Compound, Space group, Case, Functional, Remark, Result
NbVN2, No. 156, (0001)-plane biaxial strain: -0.5%, DFT (PBE), -, strain component in the direction normal to (0001) 0.211 %
La4ZrSi2O12, No. 148, (0001)-plane biaxial strain: -0.8%, DFT (PBEsol), -, energy relative to the unstrained structure 1.782 meV per atom; average in-plane stress (σ_xx + σ_yy)/2 (tensile > 0) -2.813 GPa
HfNbCN, P4/mmm, -, DFT (PBE), doubtful: it includes the strain energy of another functional's geometry, E_f -1.06 eV per atom
CdZn2S3, No. 119, "(001)-plane biaxial strain: +2%, cell clamped out of plane", DFT (PBE), -, calculated bandgap energy 1.42 eV
KCuH3, No. 140, (001)-plane biaxial strain: -1.5%, DFT (PBE), -, energy relative to the unstrained structure 1.047 meV per atom; average in-plane stress (σ_xx + σ_yy)/2 (tensile > 0) -0.735 GPa
B2 cesium chloride, -, "(111)-plane biaxial strain: +1%, cell clamped out of plane", revPBE+D3, -, energy relative to the unstrained structure 1.056 meV per atom; average in-plane stress (σ_xx + σ_yy)/2 (tensile > 0) 0.421 GPa
CuSbF2Cl2, P4mm, -, DFT-LDA, doubtful; without LO-TO splitting, highest phonon wavenumber at q = 0 (without LO–TO splitting) 390 cm-1
ordered Zr0.5Ti0.5O2, No. 4, [010] axis strained uniaxially by +3%, DFT-LDA, doubtful, CBM effective mass 1.79 mₑ